crystal; symmetry; theory; result
Sc3AuAl2; P4/mmm; PET-OMat-S (machine-learned potential); lowest optical phonon at the zone centre (negative if imaginary) 73.81 cm⁻¹
AlBiV2O8; P-1; PET-MAD-S 1.6+D3(BJ) (machine-learned potential); volume 11.2 Å³ per atom